Calculated properties

Within RPA, on RPBE's structures, the (101̄0) face of CuNiSb₂ [P3̄m1] (sites: 1) is found to have a fluorine adsorption energy in the random phase approximation of 0.21 eV. The (001) surface of BaAl2ZrO6 [P-1] (sites: 1) was studied in the study of adsorption in the RPA (on RPBE's orbitals and r2SCAN's structures), where its fluorine adsorption energy in the random phase approximation equals 2.23 eV. The (0001) surface of Ir2Nb4N3 [R3m] (sites: 1) was studied in RPA, on RPBE's structures, where its fluorine adsorption energy in the random phase approximation equals 0.55 eV. The (110) face of B2 AlRu (sites: 1) was studied in RPA, on RPBE's structures, where its fluorine adsorption energy in the random phase approximation equals -0.79 eV.